First-principles data

interstitial fluorine in amorphous InGaZnO4 quenched at 3 K/ps, site where it relaxes to a fluoride ion in charge state -1, F coordinated to two Zn atoms at 2.06 and 2.08 Å, EF at the CBM, relative to ½F2; DD-PBE0 (remark: a learned potential made the glass; not checked against measurements; one site in one model); defect formation energy, q = -1 -3.28 eV
m-HfO2, Si substitutional on O, Wyckoff position 4e, coordinated by 3 Hf and 1 O at an average distance of 2.19 Å; r²SCAN with HSE06 band edges (remark: a charge may not be stable; the host's gap may be too narrow; the carriers probably lie mostly on the host's atoms); ε(-2/-3) − Ev 5.32 eV; Ec − ε(-2/-3) 0.36 eV; ε(-3/-4) − Ev 5.46 eV; Ec − ε(-3/-4) 0.22 eV
pristine Ru(0001), RuO4 adsorbed on a full inhibitor layer of 1,3-dimethylimidazol-2-ylidene (bound by IMe → C5H7N2* + ½ H2; 3.8 per nm²), 1.57 nm² periodic slab model; transition-state theory on optB88-vdW//r²SCAN+rVV10 (remark: not checked against measurements; the adsorbed precursor is ionized, so this holds only at about one per cell; with estimated vibrations); Arrhenius Ea for molecular desorption at 250 °C 1.98 eV; log10 of the first-order rate constant for molecular desorption in s⁻¹ at 150 °C -8.2; log10 of the first-order rate constant for molecular desorption in s⁻¹ at 250 °C -3.7; log10 of the first-order rate constant for molecular desorption in s⁻¹ at 350 °C -0.7
amorphous SiO2 surface model (OH coverage = 4.1 nm⁻²), loss peak (mostly the O-H stretch of OH bonded to Si; the lower in wavenumber of 2 such) in the infrared difference spectrum (after less before, reacting groups only, field normal to the surface, 20 cm-1 line width) of the step O-H* + SiPh(OMe)3 → O-SiPh(OMe)2* + MeOH, slab model with a cell area of 1.5 nm²; r²SCAN+rVV10 (remark: such values missed their lab check in r2SCAN+rVV10; one small patch, and a learned potential made the glass; the product may have lower forms); ν̃_harm 3832 cm⁻¹
dimerized Si(100)-(2×1) surface saturated with one Cl atom per dimer atom, Ge2H6 adsorbed, 1.18 nm² periodic slab model; r²SCAN+rVV10; nearest-neighbour distance from the molecule's Ge to surface Cl 3.70 Å